Within transition-state theory on rev-vdW-DF2//r²SCAN+rVV10, the reaction InCH3(g) + NH2* → NH(InH(CH3))* (insertion in a surface bond) at a surface In atom on otherwise H-covered InN(0001) (H on three top atoms in four, a neighbouring In bears H, 1.30 nm² cell) (remark: not checked against measurements; a higher saddle may lie on the way; the path was followed in a higher electronic state; the surface rearranged as it relaxed) is found to have a common logarithm of the rate constant in s⁻¹ for the adsorbed reactant to cross the barrier at 400 °C of -2.0, a common logarithm of the rate constant in s⁻¹ for the adsorbed reactant to cross the barrier at 550 °C of 0.8 and a common logarithm of the rate constant in s⁻¹ for the adsorbed reactant to cross the barrier at 700 °C of 2.6. Within RPBE//r²SCAN+rVV10, the reaction La(tfac)2* + Cl* → La vacancy + LaCl(tfac)2(g) (tfac = trifluoroacetylacetonate) at a top La atom (originally bonded to 8 Cl) on (10-10) LaCl<sub>3</sub> surface (surface area of 1.96 nm² per cell) (remark: not checked against measurements) is found to have an energy to desorb the etch product of 0.58 eV.